An N atom (bonded to 2 C and Al, and to Si of the surface; one of 2 alike) of intact adsorbed Al(NMe2)3 on CoSi2(111) without adsorbates, its outer trilayer consisting of one Co plane between two Si planes (coverage 0.91 per nm²) was studied in RPBE ΔSCF on r²SCAN+rVV10 geometries (remark: not checked against measurements), where its core-level N 1s binding-energy shift (relative to N bonded to 2 C and Al in gaseous Al(NMe2)3, after adding the adsorbate-free surface's work function) equals 0.68 eV.
Within HSE06 ΔSCF on r²SCAN geometries, the (Hf_Al + Hf_Al) complex in wurtzite aluminum nitride (charge -2, atom: N with 2 Al at 1.76 to 1.83 Å and 2 Hf at 2.10 Å, 2.1 Å from the defect) (remark: such values missed their lab check) is found to have a N 1s core-level shift relative to the perfect crystal of -2.36 eV.
Within PBEsol ΔSCF on r²SCAN geometries, the (N_O + Si_Y) complex in bixbyite yttrium oxide (charge +2, on the Y site with 6 O at 2.25 to 2.33 Å, atom: N with 1 O at 1.60 Å, 1 Si at 1.74 Å and 2 Y at 2.41 to 3.05 Å, part of the defect) (remark: such values missed their lab check) is found to have a N 1s core-level binding energy shift relative to substitutional N on the O site in charge state -1 of 4.10 eV.
Within HSE06 ΔSCF on r²SCAN+rVV10 geometries, an N atom (in C6H17HfN3; bonded to 2 C and Hf) of the adsorbed product of the step O-Hf(NMe2)3* + O → O-Hf(NMe2)2(NMeCH2)* + OH (earlier: Hf(NMe2)4 binds at O-H and loses NMe2 as HNMe2) on hydroxylated monoclinic HfO2(-111), with 2.3 terminal OH and 2.3 bridging OH per nm² (coverage 0.76 per nm²) (remark: not checked against measurements; the product may have lower forms) is found to have a N 1s BE shift from N attached to 2 C and one Hf in TDMAHf vapor of -0.26 eV.
Within HSE06 ΔSCF, an N atom (bonded to 3 Ga at 1.86 to 2.02 Å and 1 Al at 1.91 Å; 3.2 Å from the defect's centre; 1.7 Å into the Al0.25Ga0.75N from the interface at the N face (000-1) of GaN) at an N vacancy (charge +3; 1.6 Å into the Al0.25Ga0.75N from the interface at the N face (000-1) of GaN) in a stack of fully strained Al0.25Ga0.75N on (0001) GaN (remark: atoms' shifts narrowly missed their lab check; one small model of the interface; the alloy is an ordered stand-in; includes this model's interface dipole) is found to have a N 1s core-level shift relative to the mean binding energy inside defect-free GaN of 1.20 eV.
Within HSE06 ΔSCF on r²SCAN geometries, the (Ge_Ga + Li_Ga) complex in wurtzite gallium nitride (P6_3mc, no. 186) (charge -1, atom: N with 1 Ge at 1.82 Å, 2 Ga at 1.92 Å and 1 Li at 2.09 Å, 1.8 Å from the defect) (remark: such values missed their lab check) is found to have a N 1s core-level shift relative to the perfect crystal of -0.70 eV.
Within r²SCAN ΔSCF on r²SCAN+rVV10 geometries, an N atom (in C6H17HfN2O; bonded to 2 C and Hf) of the adsorbed product of the step O-Hf(NEtMe)3* + H2O → O-Hf(NEtMe)2(OH)* + HNEtMe (earlier: Hf(NEtMe)4 binds at O-H and loses NEtMe as HNEtMe) on hydroxylated monoclinic ZrO2(-111) surface (4.5 bridging OH/nm²) (coverage 0.75 per nm²) (remark: not checked against measurements; the product may have lower forms) is found to have a XPS chemical shift of N 1s referenced to N bonded to 2 C and one Hf in TEMAHf vapor of -0.53 eV, a N 1s initial-state shift vs. N bonded to 2 C and Hf in TEMAHf vapor of 0.22 eV and a final-state contribution to the N 1s core-level shift relative to N bonded to 2 C and Hf in gas-phase Hf(NEtMe)4 of -0.75 eV.
An N atom (bonded to 1 C at 1.56 Å and 2 Si at 1.77 to 1.80 Å; bonded to the added C; 1.1 Å into the 4H-SiC from the interface) at C on Si's site (charge 0; 2.3 Å into the 4H-SiC from the interface) in a stack of nitrided SiO2 on 4H-SiC(11-20) was studied in r²SCAN ΔSCF on HSE06 geometries (remark: atoms' shifts narrowly missed their lab check; one small model of the interface), where its XPS binding-energy shift of N 1s from the same atom's defect-free value equals 0.35 eV.